Calculated properties

Sc₂Zn₁₅Al₂ (No. 166) by DFT-r2SCAN → product of λ and the phonons' mean square energy in r2SCAN, with any correction for spin-orbit coupling 92 meV², logarithmic mean energy of the phonons that couple in r2SCAN, with any correction for spin-orbit coupling 14.8 meV
LiSc₃Ru₂ (No. 123) by DFT-r2SCAN → product of λ and the phonons' mean square energy in r2SCAN, with any correction for spin-orbit coupling 115 meV², logarithmic mean energy of the phonons that couple in r2SCAN, with any correction for spin-orbit coupling 18.1 meV
Ti₂Pt₃ (No. 63) by Eliashberg theory (on r²SCAN's linear response, with PBEsol's spin-orbit correction) → product of λ and the phonons' mean square energy in r2SCAN, with any correction for spin-orbit coupling 113 meV², logarithmic mean energy of the phonons that couple in r2SCAN, with any correction for spin-orbit coupling 10.6 meV
Sc3Se2S2 (C2/m) by DFT-r2SCAN → product of λ and the phonons' mean square energy in r2SCAN, with any correction for spin-orbit coupling 153 meV², logarithmic mean energy of the phonons that couple in r2SCAN, with any correction for spin-orbit coupling 22.3 meV
thorium monoxide (No. 225) by Eliashberg theory (on r²SCAN's linear response, with PBEsol's spin-orbit correction) → product of λ and the phonons' mean square energy in r2SCAN, with any correction for spin-orbit coupling 293 meV², logarithmic mean energy of the phonons that couple in r2SCAN, with any correction for spin-orbit coupling 21.5 meV
Ti₅NbC₅ (No. 12) by DFT-r2SCAN → product of λ and the phonons' mean square energy in r2SCAN, with any correction for spin-orbit coupling 839 meV², logarithmic mean energy of the phonons that couple in r2SCAN, with any correction for spin-orbit coupling 42.3 meV, thermodynamic critical field at 0 K 0 mT
CaGaN (No. 129) by DFT-r2SCAN → product of λ and the phonons' mean square energy in r2SCAN, with any correction for spin-orbit coupling 208 meV², logarithmic mean energy of the phonons that couple in r2SCAN, with any correction for spin-orbit coupling 16.4 meV
RbPt4Sn12 (Im-3) by Eliashberg theory (on r²SCAN's linear response, with PBEsol's spin-orbit correction) → product of λ and the phonons' mean square energy in r2SCAN, with any correction for spin-orbit coupling 64 meV², logarithmic mean energy of the phonons that couple in r2SCAN, with any correction for spin-orbit coupling 8.8 meV
TiZnAl2 (P4/mmm) by DFT-r2SCAN → product of λ and the phonons' mean square energy in r2SCAN, with any correction for spin-orbit coupling 156 meV², logarithmic mean energy of the phonons that couple 29.2 meV
Sc₃As₂S (No. 71) by DFT-r2SCAN → product of λ and the phonons' mean square energy in r2SCAN, with any correction for spin-orbit coupling 154 meV², logarithmic mean energy of the phonons that couple in r2SCAN, with any correction for spin-orbit coupling 24.7 meV
Y2Rh9B6 (P6/mmm) by DFT-r2SCAN → product of λ and the phonons' mean square energy in r2SCAN, with any correction for spin-orbit coupling 203 meV², logarithmic mean energy of the phonons that couple in r2SCAN, with any correction for spin-orbit coupling 22.9 meV
ScNi₂ (No. 227) by DFT-r2SCAN → product of λ and the phonons' mean square energy in r2SCAN, with any correction for spin-orbit coupling 112 meV², logarithmic mean energy of the phonons that couple 17.8 meV
Y₂Mg₃Zn₃ (No. 160) by DFT-r2SCAN → product of λ and the phonons' mean square energy in r2SCAN, with any correction for spin-orbit coupling 90 meV², logarithmic mean energy of the phonons that couple in r2SCAN, with any correction for spin-orbit coupling 13.7 meV
1T-titanium ditelluride (No. 164) by Eliashberg theory (on r²SCAN's linear response, with PBEsol's spin-orbit correction) → product of λ and the phonons' mean square energy in r2SCAN, with any correction for spin-orbit coupling 79 meV², logarithmic mean energy of the phonons that couple in r2SCAN, with any correction for spin-orbit coupling 14.0 meV
ScCuSi (No. 189) by DFT-r2SCAN → product of λ and the phonons' mean square energy in r2SCAN, with any correction for spin-orbit coupling 99 meV², logarithmic mean energy of the phonons that couple in r2SCAN, with any correction for spin-orbit coupling 23.1 meV
GaSnO2 (R-3m) by Eliashberg theory (on r²SCAN's linear response, with PBEsol's spin-orbit correction) → product of λ and the phonons' mean square energy in r2SCAN, with any correction for spin-orbit coupling 227 meV², logarithmic mean energy of the phonons that couple in r2SCAN, with any correction for spin-orbit coupling 15.7 meV